## CdPb4Se5 (space group I4/mmm, no. 139)
DFT (r2SCAN) results
volume: 28 Å^3/atom

## C6HfMo2Ta4Zr (space group Pm, no. 6), -0.75% isotropic strain within the (010) plane
DFT (PBEsol) results
volume: 12 Å^3/atom

## CsHgN3O6 (space group R3, no. 146), -4.5% isotropic strain within the (0001) plane
HSE06+BSE results
binding energy Eb of the lowest-energy direct exciton: 1.982 eV
lowest bright exciton energy: 2.891 eV

## TaCo4Cu (space group F-43m), +3% biaxial strain in the (001) plane
EAM (force field) results
strain energy: 12.95 meV per atom
⟨σ∥⟩ (tension positive): 5.252 GPa

## Ba2MnNbO6 (space group Fm-3m), spins alternating (111) planes
DFT (r2SCAN) results
magnetic moment per atom: 0.0 μ_B/atom

## Al2C6Cl10N2S4 (space group P-1, no. 2)
DD-r2SCANH results
calculated band-gap energy: 2.5 eV

## ZrPdAl (space group Imma)
AM05 results
E_form: -0.7 eV/atom

## C54H58Ge2 (space group P-1)
PBE0 results
calculated minimum direct band gap: 1.669 eV

## GeLaNi (space group P6_3/mmc, no. 194)
PET-OMat-S (machine-learned potential) results
lowest zone-centre optic mode frequency (negative when imaginary): 70.66 1/cm

## BaCa2FGaO4 (space group I4/mcm, no. 140), -3% isotropic strain within the (001) plane
DFT (r2SCAN) results
volume: 13 Å^3/atom

## Ba2NiP2 (space group I4/mmm, no. 139)
optB88-vdW results
remark: doubtful: it includes the strain energy of another functional's geometry
E_form: -0.8 eV/atom

## HfSe6Sn2 (space group R-3, no. 148), -2% isotropic strain within the (0001) plane
DFT-LDA results
calculated band-gap energy: 0.2 eV

## CdHg2MgTe4 (space group I-42m, no. 121)
DFT (r2SCAN) results
remark: without LO-TO splitting
maximum zone-center phonon frequency (no LO-TO splitting): 244 1/cm

## GaInNb2Pd4 (space group Pmmm, no. 47)
hybrid DFT (HSE06) results
E_form: -0.5 eV/atom

## Co3Sc4 (space group R-3m, no. 166)
hybrid DFT (HSE06) results
remark: without LO-TO splitting
maximum zone-center phonon frequency (no LO-TO splitting): 282 1/cm

## LaS4V (space group I4_1/a, no. 88)
optPBE-vdW results
E_form: -1.4 eV/atom

## BrCrI2 (space group Ama2, no. 40)
PBEsol+DMFT results
remark: not the ground state
maximum long-time d-shell magnetic moment in the paramagnetic phase: 3.266 μ_B
largest unscreened (instantaneous) d-shell local moment: 3.455 μ_B

## Ge6Ni6V (space group P6/mmm, no. 191)
PBEsol+DMFT results
maximum long-time d-shell magnetic moment in the paramagnetic phase: 1.463 μ_B
largest unscreened (instantaneous) d-shell local moment: 2.339 μ_B
quasiparticle mass enhancement: 1.967

## Cr5NiTe8 (space group P2/m, no. 10), -1.5% isotropic strain within the (001) plane
MACE-MPA-0 (machine-learned potential) results
strain energy: 2.737 meV per atom
⟨σ∥⟩ (tension positive): -1.221 GPa

## SSc4Se4Te (space group C2/m, no. 12)
rev-vdW-DF2 results
calculated band-gap energy: 1.0 eV

## lanthanum zirconate pyrochlore, -1.2% isotropic strain within the (111) plane
hybrid DFT (HSE06) results
calculated minimum direct band gap: 5.631 eV
strain energy: 4.340 meV per atom
⟨σ∥⟩ (tension positive): -4.147 GPa

## Mn2NiAl3 (space group P4/mmm)
MACE-MPA-0 (machine-learned potential) results
elastic tensor component C44: 117.5 GPa
Poisson's ratio (Voigt–Reuss–Hill average): 0.270
speed of sound (longitudinal, polycrystalline): 6.668 km/s
transverse elastic wave velocity in the polycrystal: 3.741 km/s
Debye temperature (elastic): 528.1 K

## CdSe (cadmium selenide) (space group P6_3/mmc, no. 194), initial space group C2/m
HSE06+D3(BJ) results
E_form: -0.6 eV/atom
observed: CdSe (hexagonal, P63mc): formation enthalpy -144.8 kJ/mol (298 K)

## Cu2FePt (space group I-4m2, no. 119)
DFT (PBEsol) results
volume: 12 Å^3/atom

## K2NaGeOF5 (space group I4mm)
DFT (PBEsol) results
electron effective mass: 0.57 m_0

## CCl3F3Si (space group C2/m, no. 12), +2.4% [100] uniaxial strain
r2SCAN+D3(BJ)-ATM results
calculated band-gap energy: 6.9 eV

## MnNi3Pd (space group I4mm)
PBEsol+DMFT results
maximum long-time d-shell magnetic moment in the paramagnetic phase: 3.451 μ_B
largest unscreened (instantaneous) d-shell local moment: 3.626 μ_B

## CrO12W3 (space group Cm, no. 8)
DFT-LDA results
remark: doubtful
hole effective mass mh* harmonically averaged over directions: 1.607 m_0

## EuCa6 (space group R-3), +2.4% biaxial strain in the (0001) plane, other dimensions held
hybrid DFT (HSE06) results
spin polarization ratio near the Fermi energy: 12.53 %
largest on-site spin moment: 7.322 μ_B

## N2SiSnTi4 (space group P-6m2, no. 187)
DFT (PBEsol) results
elastic tensor component C33: 306.8 GPa
elastic tensor component C44: 124.7 GPa
Poisson's ratio (Voigt–Reuss–Hill average): 0.271
speed of sound (longitudinal, polycrystalline): 7.130 km/s
transverse elastic wave velocity in the polycrystal: 3.995 km/s
Debye temperature (elastic): 562.5 K

## GeSi2 (space group P-3m1, no. 164), -1.2% isotropic strain within the (0001) plane
Tersoff (force field) results
volume: 20 Å^3/atom

## GaHfMnPd (space group F-43m, no. 216)
rMS-RPBEl results
E_form: -0.4 eV/atom